r²SCAN on HSE06 geometries gives the Ca-vacancy pair ($\mathrm{Ca_{Hf}}$–$\mathrm{Vac_{O}}$) in monoclinic HfO$_{2}$ [P2$_{1}$/c] (charge -1, spin 1/2, on the O site with 3 Hf at a mean 2.08 Å, about C1 symmetry, nucleus: O with 4 Hf at 2.08 to 2.25 Å, 4.92 Å from the atom with the most spin) a net spin on the atom (in its Voronoi cell) of 0.010 electrons.

DFT (PBEsol) gives the band of the in-plane vibration of H bonded to three Ru (the 3rd highest in wavenumber of 3 such; 2 modes per cell) at the reacting site after the step SiH2Cl* → SiH2* + Cl* (earlier: SiH2Cl2 dissociates at its bond to Cl) on Ru(0001) with no preadsorbed species (simulation cell of 1.0 nm²) (remark: not checked against measurements; two H had left the Si atom beforehand, which the equation doesn't show; the product may have lower forms) an infrared intensity (per cell, field normal to the surface) of 0.2 km/mol.

DD-PBE0 on HSE06 geometries gives the F-Ga pair ($\mathrm{F_{O}}$–$\mathrm{Ga_{Al}}$) in theta-Al$_{2}$O$_{3}$ (charge 0, spin 1/2, on the Al site with 4 O at a mean 1.77 Å and the O site with 3 Al at a mean 1.83 Å, about Cs symmetry, nucleus: O with 1 Ga at 1.89 Å and 3 Al at 1.89 to 1.92 Å, 1.89 Å from the atom with the most spin) (remark: this charge is never the stable one) an isotropic ¹⁷O hyperfine coupling a of -132 MHz, an axial ¹⁷O hyperfine coupling b (A∥ = a + 2b) of -14.4 MHz, a quadrupole coupling eQVzz/h of ¹⁷O of -0.86 MHz and a net spin on the atom (in its Voronoi cell) of 0.093 electrons.

PBEsol ΔSCF on r²SCAN+rVV10 geometries predicts that a surface O atom (bonded to H and Si, and to Mn of the adsorbate; level with the adsorbate-free surface's top heavy atom) beside the adsorbed product of the step O-Mn(EtCp)* + H2O → O-Mn(OH)* + EtCpH (earlier: Mn(EtCp)2 binds at O-H and loses EtCp as EtCpH) on low-cristobalite SiO$_{2}$ (101) facet terminated by single silanols at 4.9/nm² (at a coverage of 0.61/nm²) (remark: its lab check passed, but had no case like this; the product may have lower forms) has a core-level O 1s binding energy (from the vacuum level of the adsorbate-free surface, calibrated to one measured line) of 539.55 eV and a core-level O 1s binding-energy shift (relative to the substrate's own line) of 1.61 eV.

rev-vdW-DF2//r²SCAN+rVV10 gives a rearranged form of amorphous Si3N4 with NH2 and NH, after adsorbing 5.2 HF per nm² (1.16 nm² cell) (remark: a rebuilt layer, which a real surface needn't reach; one patch of a glass that a learned potential made; the starting surface has a lower form) a shift of the vacuum level from the unmodified surface (against the potential deep in the slab) of 0.39 eV.

DD-PBE0 + transition-state theory with r²SCAN prefactors gives H_i in a-In-Hf-Zn-O (In:Hf:Zn = 3:1:2) (model 5 (145 atoms/cell)) (remark: a learned potential made the glass; the activation energy is too high, to judge by measurements on In-Ga-Zn oxides) a log10 of the defect's diffusivity in cm²/s (at 100 °C, Fermi level at the conduction band minimum, with trapping at charge -1) of -22.0, a log10 of the defect's diffusivity in cm²/s (at 200 °C, Fermi level at the conduction band minimum, with trapping at charge -1) of -17.7, a log10 of the defect's diffusivity in cm²/s (at 300 °C, Fermi level at the conduction band minimum, with trapping at charge -1) of -14.9 and a log10 of the defect's diffusivity in cm²/s (at 400 °C, Fermi level at the conduction band minimum, with trapping at charge -1) of -12.9.

r2SCAN meta-GGA gives the Mg-Se pair ($\mathrm{Mg_{Ga}}$–$\mathrm{Se_{As}}$) in cubic GaAs (charge state 0) (remark: such values missed their lab check, which had only other elements; one k-point can split like atoms by about 0.3 eV) an initial-state Ga 2p binding-energy shift from the perfect crystal (mean over 3 atoms 3.1 Å from the defect's centre) of 0.38 eV and an initial-state Ga 2p binding-energy shift from the perfect crystal (mean over 2 atoms 5.1 Å from the defect's centre) of -0.11 eV.

r²SCAN on r²SCAN+rVV10 geometries gives an O atom (in COS; bonded to C, and to Si of the surface) of reacted COS (inserted into a surface Si-Si bond) on silicon (100) surface (2×1) whose dimers each carry one hydrogen atom and one OH group, with all the groups on the same side of the row (at a coverage of 0.85/nm²) (remark: the surface is metastable, as it has a lower form; other products may be lower) a Bader charge of O (ground state) of -1.40 e, a Bader charge of O (with the core hole, counting its charge) of -0.84 e and an adsorbate's gain of Bader electrons with the core hole (which overstates the charge transfer) of 0.37.

r2SCAN meta-GGA gives Ag in an interstitial position in HfZrO$_{4}$ [P2$_{1}$] (ordered alloy) (remark: the guest may have taken a host atom's site) a Bader charge of the Ag atom (defect charge -1) of -0.23 e.

RPBE gives diffusion of the interstitial O along the coincidence interface of Al3Sc(111) with N-terminated WC-type TaN(0001) (1:4 coincidence cell, rotation angle 0°, TaN strained by -1.6% and -1.6%) (remark: the same calculation in r2SCAN missed its lab check; an idealized interface) a segregation energy from the same defect in bulk Al3Sc (negative if bound) of -0.98 eV.

LAK on r²SCAN geometries predicts that an O atom (bonded to 1 Ga and 3 Zn; 3.55 Å from the defect) at an O vacancy (charge +2; the missing O was bonded to 2 Ga and 2 Zn; nearest metals Zn at 2.1 Å, Ga at 2.5 Å, Zn at 2.5 Å, Ga at 3.3 Å and Ga at 3.3 Å) in amorphous In-Ga-Zn-O (In:Ga:Zn = 1:3:6) (remark: such values missed their lab check; a learned potential made the glass; includes a lasting rearrangement of the glass) has a quadrupole coupling C_Q of ¹⁷O of -2.85 MHz.

transition-state theory on HSE06-D3(BJ)//r²SCAN+rVV10 gives the reaction C-H* + ZnEt2 → C-ZnEt* + C2H6 (ligand exchange on a hydrogen-ended surface) on diamond(111), with one H on each top C atom (0.88 nm² cell) (remark: not checked against measurements) a log10 of the rate of crossing the barrier in s⁻¹ (from the gas at 1 Torr, per free site, 100 °C) of -28.9, a log10 of the rate of crossing the barrier in s⁻¹ (from the gas at 1 Torr, per free site, 200 °C) of -22.7, a log10 of the rate of crossing the barrier in s⁻¹ (from the gas at 1 Torr, per free site, 300 °C) of -18.5, a log10 of the rate of crossing the barrier in s⁻¹ (from the gas at 1 Torr, per free site, 400 °C) of -15.6, a log10 of the rate constant of crossing the barrier in s⁻¹ (from the adsorbed state, 100 °C) of -23.5 and a log10 of the rate constant of crossing the barrier in s⁻¹ (from the adsorbed state, 200 °C) of -15.9.

optB88-vdW//rev-vdW-DF2 predicts that *SiHOC(CF$_{3}$)(CHC(CF$_{3}$)(O)) dissociation to *hfac + *SiH on Ir(100) (hfac: hexafluoroacetylacetonate) (remark: the same calculation in rev-vdW-DF2 missed its lab check) has an activation barrier from the adsorbed reactant of 0.45 eV.

r²SCAN molecular dynamics predicts that the recoil ejection of In from the surface of bare bixbyite In2O3(111) (kick 25° from the outward normal at a random open azimuth to the In atom with 5 In-O bonds to the surface, 0.87 Å below the highest atom, 1.78 nm² cell at 0 K, single trajectory after a 17.47 eV recoil) has a gain in potential energy (at 88.96 fs) of 9.39 eV, a gain in potential energy (at 108.15 fs) of 10.45 eV, a gain in potential energy (at 125.82 fs) of 11.12 eV, a gain in potential energy (at 146.82 fs) of 11.73 eV and a gain in potential energy (at 170.82 fs) of 12.16 eV.

r²SCAN ΔSCF on r²SCAN+rVV10 geometries predicts that a Br atom (bonded to Si, and to Rh of the surface; one of 3 alike) of intact adsorbed SiBr4 on bare Rh(111) (coverage 1.01 per nm²) (remark: not checked against measurements; at best metastable, as a reacted form is lower) has a core-level Br 3d5/2 binding-energy shift (relative to Br bonded to Si in gaseous SiBr4, after adding the adsorbate-free surface's work function) of -1.11 eV, an initial-state part of the Br 3d5/2 shift (relative to Br bonded to Si in gaseous SiBr4, after adding the adsorbate-free surface's work function) of 1.63 eV and a final-state (screening) part of the Br 3d5/2 shift (relative to Br bonded to Si in gaseous SiBr4, after adding the adsorbate-free surface's work function) of -2.74 eV.

HSE06 on r²SCAN geometries predicts that an O atom (bonded to 2 Ga and 1 Zn; to 3 Ga and 1 Zn without the defect; 2.91 Å from the defect) at an O vacancy (charge 0; the missing O was bonded to 2 Ga and 1 Zn; nearest metals Zn at 1.6 Å, Ga at 1.7 Å, Ga at 1.7 Å, Ga at 3.2 Å and Ga at 3.7 Å) in amorphous GaZnO_x (Ga/Zn = 5/1) (remark: such values missed their lab check; a learned potential made the glass) has a quadrupole coupling C_Q of ¹⁷O of 4.60 MHz.

G0W0@ωB97X-D3(BJ)//ωB97X-D3(BJ) gives gaseous InF3(SMe2) (name: (dimethyl sulfide)trifluoroindium) a binding energy of occupied level 1 (counted from the highest, with levels of like energy grouped) of 11.2 eV.

r²SCAN with semicore states predicts that an O atom (bonded to 2 In and 1 Ga at 1.80 to 2.12 Å) in amorphous In-Ga-Zn-O (In:Ga:Zn = 10:1:1) (defect-free, melt-quenched sample 6) (remark: such values missed their lab check; a learned potential made the glass) has a quadrupole coupling C_Q of ¹⁷O of 4.86 MHz.

ωB97M-V//ωB97X-D3(BJ) predicts that the gas-phase dissociative electron attachment e⁻ + In(NH2)(NHtBu)2 → In(NHtBu)2 + NH2⁻ (remark: not checked against measurements) has a thermochemical threshold energy at 0 K of 2.42 eV.

HISS gives Co on La's site in hexagonal La2O3 [P-3m1] (net spin 3 μB at charge -1 and 2 μB at charge -2, in a metastable form at charge -2) (remark: it has rearranged away from the named sites; such values missed their lab check) a relaxation energy (charge -1, from the geometry of charge -2) of 1.79 eV.

r2SCAN meta-GGA predicts that hydrogen interstitial defect in a-In-La-O, In/La = 5/1 (charge state -1, H–In bonds 1.94 and 1.94 Å, H–La bond 2.77 Å, shortest H–O distance 2.67 Å) (remark: a learned potential made the glass; this method's wavenumbers just missed their lab check) has a highest harmonic wavenumber of H of 1457 cm-1 and a Bader charge of H of -0.50 e.

CCSD(T)//ωB97X-D3(BJ) gives the gas-phase dissociative electron attachment e⁻ + LaCl3(SMe2) → LaCl2(SMe2)⁻ + Cl (remark: not checked against measurements; a ground state's spin is unsure) a thermochemical threshold energy at 0 K of 4.64 eV.

r²SCAN with half a core hole predicts that an O atom (neighbours Ga at 1.82 Å (which has 5 O), Ga at 1.85 Å (5 O)) in amorphous InGaO_x (In/Ga = 1/5) (non-defective cell, melt-quench realization 5, spectrum broadened by 1 eV, photon energies calibrated using the experimental ZnO peak) (remark: not checked against measurements; a learned potential made the glass) has a peak cross-section of the O K-edge absorption (1st of 3 peaks) of 1.32 Mb, a peak cross-section of the O K-edge absorption (2nd of 3 peaks) of 0.83 Mb and a peak cross-section of the O K-edge absorption (3rd of 3 peaks) of 0.58 Mb.

RPBE on r²SCAN geometries predicts that Mn replacing N in Nb$_{4}$N$_{3}$ [I4/mmm] (lowest-energy inequivalent site) (remark: not checked against measurements) has a solution energy (against bulk Mn and N2) of 5.47 eV.